Simulation summary

Task: estimate the PBEsol on HSE06 geometries result for the complex formed by magnesium replacing silicon and phosphorus replacing silicon (Mg_Si–P_Si) in α-quartz SiO₂ [P3₂21] (charge 0, spin 1/2, about C1 symmetry, nucleus: O with 1 Si at 1.58 Å and 1 Mg at 1.86 Å, 2.81 Å from the atom with the most spin) (remark: HSE06, which gave the structure, may spread the hole too far).
Answer: a_iso(¹⁷O) -12.6 MHz, ¹⁷O anisotropic HFCC A_aniso (A∥ = A_iso + 2A_aniso) -31.6 MHz, ¹⁷O nuclear quadrupole coupling e²Qq/h 3.15 MHz and Voronoi spin population of the atom 0.214 electrons

Task: estimate the r²SCAN on HSE06 geometries result for tungsten replacing hafnium (W_Hf) in m-HfO₂ (charge -2, spin 1, about C1 symmetry, nucleus: O with 3 Hf at 2.14 to 2.20 Å and 1 W at 2.36 Å, 2.36 Å from the atom with the most spin) (remark: this charge is never the stable one; in a test radical the isotropic part was over 25% off the all-electron value).
Answer: a_iso(¹⁷O) -10.5 MHz and ¹⁷O anisotropic HFCC A_aniso (A∥ = A_iso + 2A_aniso) -1.54 MHz